a-HfO$_2$ with an OH site density of 6.7 sites/nm², reaction O-H* + Hf(MeCp)2Me(OMe) → O-Hf(MeCp)2(OMe)* + CH4 (Hf(MeCp)2Me(OMe) = methoxo(methyl)bis(methylcyclopentadienyl)hafnium), 1.19 nm² cell, gas at 10 Pa / transition-state theory on rev-vdW-DF2//r2SCAN+rVV10 (remark: this method missed its lab check on sticking probabilities; a lower path may exist; one patch of a glass that a learned potential made; with estimated vibrations) / log10 of the net rate per site in s⁻¹ at 150 °C, for this reaction in the absence of competing ones 0.1 / log10 of the net rate per site in s⁻¹ at 250 °C, for this reaction in the absence of competing ones -0.8 / log10 of the net rate per site in s⁻¹ at 350 °C, for this reaction in the absence of competing ones -1.4 / log10 of the net rate per site in s⁻¹ at 450 °C, for this reaction in the absence of competing ones -1.9
Si(100)-(2×1), with one H on each dimer atom, reaction PH3 → PH2* + H* (opening one of the surface's Si-Si bonds), 1.18 nm² cell, gas at 10 Pa / transition-state theory on HSE06-D3(BJ)//r2SCAN+rVV10 (remark: r2SCAN+rVV10 missed its lab check on sticking probabilities; the product can fall back, so it assumes a further step that takes 1 s) / log10 of the net rate per site in s⁻¹ at 150 °C, for this reaction in the absence of competing ones -13.1 / log10 of the net rate per site in s⁻¹ at 250 °C, for this reaction in the absence of competing ones -10.4 / log10 of the net rate per site in s⁻¹ at 350 °C, for this reaction in the absence of competing ones -8.6 / log10 of the net rate per site in s⁻¹ at 450 °C, for this reaction in the absence of competing ones -8.5
clean Ru(0001) surface, reaction C5H9O2* → C5H9O* + O* at a full inhibitor layer of pivalic acid (bound by tBuCOOH → C5H9O2* + ½ H2; 3.8 per nm²), 1.57 nm² cell / transition-state theory on rev-vdW-DF2//r2SCAN+rVV10 (remark: r2SCAN+rVV10 missed its lab check on layers' densities and losses; faster ways of decomposing weren't searched; the loss may only thin the layer; the product can fall back, so it assumes a further step that takes 1 s; the products may lie far above their lowest places) / log10 of the net rate per site in s⁻¹ at 150 °C, for this reaction in the absence of competing ones -5.2 / log10 of the net rate per site in s⁻¹ at 250 °C, for this reaction in the absence of competing ones -4.2 / log10 of the net rate per site in s⁻¹ at 350 °C, for this reaction in the absence of competing ones -3.5 / log10 of the net rate per site in s⁻¹ at 450 °C, for this reaction in the absence of competing ones -3.1
clean (001) surface of C54-type TiSi$_2$, reaction Hf(NMe2)4 → C8H23HfN4* + H* (by C-H scission; Hf(NMe2)4 = tetrakis(dimethylamido)hafnium) at a full inhibitor layer of butanal (bound by butanal → C4H7O* + H*; 3.8 per nm²), less one molecule per cell,, 1.57 nm² cell, gas at 10 Pa / transition-state theory on optB88-vdW//r2SCAN+rVV10 (remark: not checked against measurements; a product has no bond to the surface, and might desorb; assumes that the H is carried off; the inhibitors move aside, over an unknown barrier; the slab has a lower form; with estimated vibrations) / log10 of the net rate per site in s⁻¹ at 150 °C, for this reaction in the absence of competing ones -7.6 / log10 of the net rate per site in s⁻¹ at 250 °C, for this reaction in the absence of competing ones -7.0 / log10 of the net rate per site in s⁻¹ at 350 °C, for this reaction in the absence of competing ones -7.0
dehydrated amorphous SiO$_2$ with 1.4 free OH groups per nm² and strained, exposed Si atoms, reaction MoO2Cl2 → MoO2Cl2* (in which the surface's O-Si bond parts) at a full inhibitor layer of butanethiol (bound by BuSH → C4H9S* + H*; 0.7 per nm²), 1.45 nm² cell, gas at 10 Pa / transition-state theory on r2SCAN+rVV10 (remark: not checked against measurements; an unconfirmed saddle; one patch of a glass that a learned potential made; the product can fall back, so it assumes a further step that takes 1 s; the slab has a lower form; with estimated vibrations) / log10 of the net rate per site in s⁻¹ at 250 °C, for this reaction in the absence of competing ones 1.1 / log10 of the net rate per site in s⁻¹ at 400 °C, for this reaction in the absence of competing ones -2.3 / log10 of the net rate per site in s⁻¹ at 550 °C, for this reaction in the absence of competing ones -4.4
clean (100) surface of TiN, reaction Mo(NtBu)2(NMe2)2 → Mo(NtBu)2(NMe2)* + NMe2* (Mo(NtBu)2(NMe2)2 = bis(tert-butylimido)bis(dimethylamido)molybdenum) at a full inhibitor layer of pyridine (bound by pyridine → C5H4N* + ½ H2; 4.5 per nm²), less one molecule per cell,, 1.78 nm² cell, gas at 10 Pa / transition-state theory on rev-vdW-DF2//r2SCAN+rVV10 (remark: not checked against measurements; a product has no bond to the surface, and might desorb; from a constrained structure, not a true saddle; the product can fall back, so it assumes a further step that takes 1 s; with estimated vibrations) / log10 of the net rate per site in s⁻¹ at 150 °C, for this reaction in the absence of competing ones -27.3 / log10 of the net rate per site in s⁻¹ at 250 °C, for this reaction in the absence of competing ones -25.7 / log10 of the net rate per site in s⁻¹ at 350 °C, for this reaction in the absence of competing ones -24.6
a-Al$_2$O$_3$ with an OH site density of 7.2 sites/nm², reaction O-H* + MoCl5 → O-MoCl4* + HCl at a full inhibitor layer of benzotriazole (bound by benzotriazole + OH* → C6H4N3* + H2O; 3.6 per nm²), 1.11 nm² cell, gas at 10 Pa / transition-state theory on HSE06-D3(BJ)//r2SCAN+rVV10 (remark: not checked against measurements; a structure isn't fully relaxed; from a constrained structure, not a true saddle; one patch of a glass that a learned potential made; the final products' energy is unknown; the slab has a lower form; with estimated vibrations) / log10 of the net rate per site in s⁻¹ at 250 °C, for this reaction in the absence of competing ones -35.1 / log10 of the net rate per site in s⁻¹ at 400 °C, for this reaction in the absence of competing ones -27.8 / log10 of the net rate per site in s⁻¹ at 550 °C, for this reaction in the absence of competing ones -23.2
Cu$_2$O(100) surface bearing 5.6 bridging OH groups per nm², representing the native oxide of copper, reaction O-H* + Hf(NMe2)4 → O-Hf(NMe2)3* + HNMe2 (Hf(NMe2)4 = tetrakis(dimethylamido)hafnium) at a full inhibitor layer of aniline (bound by aniline + OH* → C6H6N* + H2O; 4.2 per nm²), 1.43 nm² cell, gas at 10 Pa / transition-state theory on HSE06-D3(BJ)//r2SCAN+rVV10 (remark: not checked against measurements; from a constrained structure, not a true saddle; the final products' energy is unknown; with estimated vibrations) / log10 of the net rate per site in s⁻¹ at 150 °C, for this reaction in the absence of competing ones -54.3 / log10 of the net rate per site in s⁻¹ at 250 °C, for this reaction in the absence of competing ones -44.9 / log10 of the net rate per site in s⁻¹ at 350 °C, for this reaction in the absence of competing ones -38.6